Computed values

Calculations on the reaction [C5H7O2]* + Ru(chd)(CO)3 → [C5H7O2]Ru(chd)(CO)2* + CO (Ru(chd)(CO)3 = tricarbonyl(1,3-cyclohexadiene)ruthenium) at a full inhibitor layer of acetylacetone (enol) (bound by Hacac → C5H7O2* + ½ H2; 3.4 per nm²), less one molecule per cell, on pristine TiN(100) (A = 1.78 nm² per cell) with optB88-vdW//r2SCAN+rVV10 (remark: not checked against measurements; from a constrained structure, not a true saddle) yield an apparent activation energy relative to the separated reactants of 1.85 eV. Calculations on the densely packed steps that alternate between A and B on the (0001) facet of hexagonal Ru [P63/mmc, no. 194] (average over 7-fold coordinated Ru atoms (neighbors within 3.15 Å) and both alternating single-layer steps on the unreconstructed stepped (0 1 -1 12) surface with 14.0 Å wide terraces) with GGA-PBEsol yield an outward displacement from the bulk position normal to the vicinal surface of -0.14 Å, an average change from bulk in the lengths of bonds to neighboring atoms of -2.5 % and an occupied d-band center relative to the Fermi level of -2.57 eV. With ωB97M-V/SMD//B3LYP-D4, we obtain for the aqueous cleavage of the Si-Si bond of SiH-Si under the dimer of a nine-atom cage cut from Si(100) and capped with H (a cluster model of silicon) by OH⁻ (3 further explicit waters, etchant at 1 mol/L, associative path) (remark: this method missed its lab check) a Gibbs free energy barrier at 25 °C (largest rise from the reactants or any preceding minimum) of 49.3 kJ mol⁻¹, a log10 of the pseudo-first-order Eyring rate constant per bond in s⁻¹ at 25 °C and 1 mol/L etchant of 4.1 and a common logarithm of the per-bond second-order rate constant k2 in L mol⁻¹ s⁻¹ (Eyring theory, 25 °C, infinite dilution) of 4.1. With r2SCAN+rVV10, we obtain for the etch step (*CH2)(*O)2SiF + CH3F(g) → (*O)2SiF2 + *CH2(CH3) (CH3F breaking the Si-C back bond; CH2 in place of one of the site's O neighbours) on α-cristobalite SiO2(101) with 4.9 single silanols per nm² (1.63 nm² cell) (remark: this method missed its lab check on barriers) an intrinsic activation energy (relative to the adsorbed reactant) of 3.20 eV and an ETS relative to the separated reactants of 2.85 eV. Calculations on the etch step *NbCl2 + *Cl → NbCl3(g) (the Nb is an adatom, and takes Cl from the terrace) on Nb(110) at a terrace loading of 4.9 Cl/nm² (surface area of 1.23 nm² per cell) with RPBE//r2SCAN+rVV10 (remark: not checked against measurements; the open-shell product is less sure) yield an E_rxn to the isolated products of 2.85 eV and a product desorption energy of 2.65 eV. With harmonic transition-state theory on r2SCAN+rVV10//rev-vdW-DF2, we obtain for the elementary step CNH2* + * → NH2* + C* on W(110) (remark: the same calculation in rev-vdW-DF2 missed its lab check on barriers) a log₁₀ of the forward rate constant kf (s⁻¹) at 200 °C of 4.0, a log₁₀ of the forward rate constant kf (s⁻¹) at 300 °C of 5.7, a log₁₀ of the forward rate constant kf (s⁻¹) at 400 °C of 6.8 and a log10 kb (s⁻¹ per site, unit coverages) at 300 °C of -3.4. Calculations on a defect pair of a vacancy on the gallium sublattice and oxygen incorporated on the nitrogen sublattice in GaN (charge 0, spin 1, about Cs symmetry, nucleus: N with 3 Ga at 1.87 to 1.88 Å, 3.44 Å from the atom with the most spin) with PBEsol on HSE06 geometries (remark: the ground state is unsure) yield a ¹⁴N Fermi contact hyperfine constant of 11.7 MHz, a nitrogen-14 anisotropic hyperfine parameter (A∥ − a)/2 of 6.39 MHz, a CQ(¹⁴N) of 0.36 MHz and a site spin magnetisation (Voronoi-cell integration) of 0.287 electrons. With HSE06 ΔSCF, we obtain for a Si atom (bonded to 4 C at 1.78 to 1.92 Å; 1.8 Å from the defect's centre; 1.4 Å into the 4H-SiC from the interface at the C face (000-1) of 4H-SiC) at a C dangling bond (backed by three Si) (charge -1; 0.9 Å into the 4H-SiC from the interface at the C face (000-1) of 4H-SiC) in a stack of atomistic model 4 of SiO2 on the basal planes of 4H-SiC (remark: atoms' shifts narrowly missed their lab check; one small model of the interface; the frozen core made Si's shifts 12% too large in test molecules) a Si 2p core-level shift (CLS) referenced to the same atom in the defect-free cell of -0.99 eV. Calculations on S-site Nb in free-standing 2H-MoS2 single layer with r2SCAN+rVV10 (remark: a lower bound, as the guest's own compounds aren't counted; not checked against measurements) yield a formation energy in charge state 0, Mo-rich conditions, with Nb in equilibrium with bcc Nb of 2.78 eV and a formation energy in charge state 0, S-rich conditions, with Nb in equilibrium with bcc Nb of 4.17 eV. With r2SCAN+rVV10//PBE0-D3(BJ), we obtain for the gas-phase reaction CoCp2 → Co + [CH]1[CH][CH][CH]([CH]2[CH][CH][CH][CH]2)[CH]1 (remark: not checked against measurements; a ground state's spin is unsure) a reaction enthalpy at 298 K of 495.5 kJ mol⁻¹. With PBEsol on r2SCAN+rVV10 geometries, we obtain for a free-standing (-111) film of 6 cation layers cut from monoclinic (P21/c) HfO2 (2×1 cell, bare, doped with 1 Si for Hf per 87 Å² cell, dopants in the middle layers) (remark: not checked against measurements) a dissolution energy of SiO2 (α-cristobalite) with formation of monoclinic HfO2 of 2.164 eV per Si and an absolute change in vacuum-level offset upon doping of 0.21 eV. Calculations on the reaction RuO4 → RuO4* (in which the surface's Si-N bond parts) at a full inhibitor layer of 2,2,6,6-tetramethyl-3,5-heptanedione (enol) (bound by Hthd + NH2* → C11H19O2* + NH3; 1.7 per nm²), less one molecule per cell, on a-Si3N4 with 4.3 NH2/nm² and 4.3 NH/nm² (at a gas pressure of 10 Pa, in a 1.16 nm² simulation cell) with transition-state theory on rev-vdW-DF2//r2SCAN+rVV10 (remark: not checked against measurements; from a constrained structure, not a true saddle; its edge-sharing tetrahedra may be unusually reactive; one patch of a glass that a learned potential made; the reference layer relaxed to a lower form; the slab has a lower form; with estimated vibrations) yield a decadic logarithm of the rate coefficient in s⁻¹ for reaction out of the adsorbed state at 250 °C of -29.4.